Computed values

When a neutral F interstitial defect in CuGaSiO4 (No. 24) (28-atom supercell) is calculated with RS-DDH, the theoretical E_LUMO − E_HOMO is 1.283 eV, the net spin magnetization integrated over the cell is 1 Bohr magnetons and the max. atomic spin moment m_s is 0.427 Bohr magnetons.

We ran rVV10 on a neutral Ge-site vacancy (site 1 of 5) in Sn3Ge5Se5Te3 (No. 6) (32-atom supercell) and found that its theoretical E_LUMO − E_HOMO is 0.000 eV.

We ran HSEsol on a substitutional Cr impurity at the vanadium site in VP2O7 (No. 4) (1 in every 4 substituted) and found that its theoretical E_LUMO − E_HOMO is 1.882 eV, its net spin magnetization integrated over the cell is 5 Bohr magnetons and its max. atomic spin moment m_s is 2.556 Bohr magnetons.

When a neutral Se-site vacancy (next to 2 Ge and 1 Pd) in a sheet of PdGeSe4 (36-atom supercell) is calculated with HSE12, the theoretical E_LUMO − E_HOMO is 0.848 eV.